GeO8Sn3 (C2/m) was studied in MACE-MPA-0+D3(BJ) (machine-learned potential), where its formation energy equals -1.90 eV atom⁻¹.

Within DFT (PBE), Hg2Pb2Se3Te (Pm) (remark: doubtful: it includes the strain energy of another functional's geometry) is found to have a formation energy of -0.37 eV atom⁻¹.

Within SevenNet-0 (machine-learned potential), delafossite CuScO2 (R-3m) is found to have a formation energy of -2.41 eV atom⁻¹.

Mg3Zn5O8 (magnesium zinc oxide) (P3m1) (ordered P3m1 structure with 38% unlike-atom pairs) was studied in rSCAN (remark: doubtful: it includes the strain energy of another functional's geometry), where its formation energy equals -2.15 eV atom⁻¹.

Within MACE-MPA-0 (machine-learned potential), Ir2Si (P63/mmc) is found to have a formation energy of -0.30 eV atom⁻¹.

GeSb2Se2Te2 (I-4m2) was studied in PBE+SOC (remark: doubtful: it includes the strain energy of another functional's geometry), where its formation energy equals -0.05 eV atom⁻¹.

InBNP (P3m1) was studied in DFT (PBEsol), where its formation energy equals -0.20 eV atom⁻¹.

intermetallic BaMg4La (F-43m) was studied in DFT (PBEsol), where its formation energy equals -0.07 eV atom⁻¹.

Within MACE-MPA-0 (machine-learned potential), ScLa2InO6 (scandium lanthanum indium oxide) (R3) is found to have a formation energy of -3.16 eV atom⁻¹.

Within MACE-MPA-0 (machine-learned potential), LaY2NbO7 (lanthanum yttrium niobium oxide) (Cmcm) is found to have a formation energy of -3.47 eV atom⁻¹.

Within DFT (PBE), AsI2KSr2 (P-6m2) (remark: doubtful: it includes the strain energy of another functional's geometry) is found to have a formation energy of -1.43 eV atom⁻¹.

Within DFT (PBE), Hg3Pb3S2Se4 (P4mm) is found to have a formation energy of -0.28 eV atom⁻¹.

Within DFT-LDA, intermetallic PdFeCo3Ni3 (P4mm) (remark: doubtful: it includes the strain energy of another functional's geometry) is found to have a formation energy of 0.09 eV atom⁻¹.

Within DFT (PBEsol), La2TiCoS6 (lanthanum titanium cobalt sulfide) (Fm-3m) is found to have a formation energy of -1.42 eV atom⁻¹.

InAl2As3 (indium aluminum arsenide) (P3m1) was studied in DFT (PBE) (remark: doubtful: it includes the strain energy of another functional's geometry), where its formation energy equals 0.10 eV atom⁻¹.

GdYNi2P8 (I4/mmm) was studied in PBE+U, where its formation energy equals -0.19 eV atom⁻¹.